Calculated properties

crystal  symmetry  functional  avg. distance from Sc to its 4 NNs [angstrom]
Cu2Sc2S3Te  C2  r2SCAN meta-GGA  2.566